Task: estimate the r²SCAN result for IrSnS (P2_1/c) (for T = 300 K).
Answer: κph ∥ a 9.4 W/m-K, LTC along the b-axis 11 W/m-K and lattice thermal conductivity along the c axis 10 W/m-K

Task: estimate the r²SCAN result for carlfriesite (CaTe3O8) (for T = 600 K).
Answer: κph ∥ a 2.2 W/m-K, LTC along the b-axis 1.5 W/m-K and lattice thermal conductivity along the c axis 2.9 W/m-K

Task: estimate the r2SCAN+rVV10 result for CrP2S7 (C2) (for T = 300 K) (remark: metallic, and in good metals electrons carry most of the heat; the lattice part leaves out scattering by electrons, so may be too high).
Answer: κph ∥ a 1.7 W/m-K

Q: What does r2SCAN+rVV10 give for ZnIn4P4S (R3m) (at 600 K)?
A: The κph ∥ a is 5.0 W/m-K, the LTC along the b-axis is 5.0 W/m-K and the lattice thermal conductivity along the c axis is 5.2 W/m-K.

Q: What does r²SCAN give for Sr6YScB6O18 (R-3) (for T = 300 K)?
A: The κph ∥ a is 1.6 W/m-K, the LTC along the b-axis is 1.6 W/m-K and the lattice thermal conductivity along the c axis is 1.8 W/m-K.

Q: What does r²SCAN give for ScLaS3 (Pnma) (for T = 300 K)?
A: The κph ∥ a is 2.7 W/m-K, the LTC along the b-axis is 2.5 W/m-K and the lattice thermal conductivity along the c axis is 2.1 W/m-K.

Q: What does r²SCAN give for Sr2AgB2O6 (C2/m) (for T = 300 K)?
A: The κph ∥ a is 1.3 W/m-K, the LTC along the b-axis is 3.1 W/m-K and the lattice thermal conductivity along the c axis is 3.0 W/m-K.

Q: What does r²SCAN give for Sr2Ba3Si2N6 (C2/c) (for T = 300 K)?
A: The lattice thermal conductivity (kL) is 2.1 W/m-K, the monoisotopic lattice thermal conductivity is 2.1 W/m-K, the phonon thermal conductivity for a grain size of 100 nm is 1.6 W/m-K, the lattice heat diffusivity is 1.2 mm²/s, the volumetric heat capacity at constant volume is 1.78 MJ/(m³ K) and the heat-capacity-weighted anharmonic linewidth (% of frequency) is 1.8.

Q: What does r2SCAN+rVV10 give for MoWSe4 (P-6m2) (for T = 600 K)?
A: The κph ∥ a is 25 W/m-K, the LTC along the b-axis is 25 W/m-K and the lattice thermal conductivity along the c axis is 0.86 W/m-K.

Q: What does r2SCAN+rVV10 give for Al2SeS2 (I4_1md) (for T = 300 K)?
A: The lattice thermal conductivity (kL) is 5.0 W/m-K, the monoisotopic lattice thermal conductivity is 5.1 W/m-K, the phonon thermal conductivity for a grain size of 100 nm is 2.7 W/m-K, the lattice heat diffusivity is 3.4 mm²/s, the volumetric heat capacity at constant volume is 1.47 MJ/(m³ K) and the heat-capacity-weighted anharmonic linewidth (% of frequency) is 1.1.

Task: estimate the r²SCAN result for Ba2LaSbO6 (C2/m) (at 300 K).
Answer: κph ∥ a 1.4 W/m-K, LTC along the b-axis 1.4 W/m-K and lattice thermal conductivity along the c axis 1.5 W/m-K

Task: estimate the r²SCAN result for Ca7H12Cl2 (P-6) (for T = 600 K).
Answer: κph ∥ a 2.8 W/m-K, LTC along the b-axis 2.8 W/m-K and lattice thermal conductivity along the c axis 4.1 W/m-K